Simulation summary

With optB86b-vdW, we obtain for MoS2, 6 layers, stacked AbA BcB CaC BcB CaC BcB (stacking written from the bottom layer up, anion sites capitalized) (remark: not checked against measurements) a ΔV (electrostatic potential averaged over atomic sites, layer 2 − layer 1, counted from the bottom) of -50.2 mV, a ΔV (electrostatic potential averaged over atomic sites, layer 3 − layer 2, counted from the bottom) of -57.7 mV, a ΔV (electrostatic potential averaged over atomic sites, layer 4 − layer 3, counted from the bottom) of 56.7 mV, a ΔV (electrostatic potential averaged over atomic sites, layer 5 − layer 4, counted from the bottom) of -56.7 mV and a ΔV (electrostatic potential averaged over atomic sites, layer 6 − layer 5, counted from the bottom) of 48.6 mV.
Calculations on 6-layer WS2 in AbA BcB AbA CaC AbA BcB stacking (stacking written from the bottom layer up, anion sites capitalized) with optB86b-vdW (remark: not checked against measurements) yield a ΔV (electrostatic potential averaged over atomic sites, layer 2 − layer 1, counted from the bottom) of -48.8 mV, a ΔV (electrostatic potential averaged over atomic sites, layer 3 − layer 2, counted from the bottom) of 56.9 mV, a ΔV (electrostatic potential averaged over atomic sites, layer 4 − layer 3, counted from the bottom) of 57.3 mV, a ΔV (electrostatic potential averaged over atomic sites, layer 5 − layer 4, counted from the bottom) of -57.4 mV and a ΔV (electrostatic potential averaged over atomic sites, layer 6 − layer 5, counted from the bottom) of -64.4 mV.